DFT results

Ba8MnFe3S16 (barium manganese iron sulfide) (#6) | r2SCAN+rVV10 | bulk modulus: 43 GPa
NaCa5Cr4Si5O20(AsO4) (#120) | r2SCAN+U | density: 3.93 g/cm³ | E_compound − E_competing phases: 1 meV/atom
Ba2Hf6N9 (barium hafnium nitride) (#162) | r2SCAN meta-GGA | calculated VBM–CBM gap: 0.0 eV
scheelite CeNbO4 | r2SCAN+U (remark: the magnetic order is undecided) | net spin moment: 0.2 Bohr magnetons per atom
Ta3SbSe3 (P63/m) | HSE06 hybrid DFT | calculated VBM–CBM gap: 0.0 eV
orthorhombic Mo2C (111) surface | RPBE | RPBE adsorption energy of H: -0.81 eV
Ti2Nb2Al4Si2C9 (#164), isolated Cu solute atom | r2SCAN meta-GGA | copper heat of solution: 1.56 eV | solution energy of Cu referenced to its chemical potential at saturation: 1.79 eV | change in supercell volume due to one Cu atom: 2.5 Å^3 | heat of solution at saturation minus that from the element: 0.23 eV
InMo3O6 (indium molybdenum oxide) (#1) | r2SCAN meta-GGA | heat of formation: -1.7 eV atom⁻¹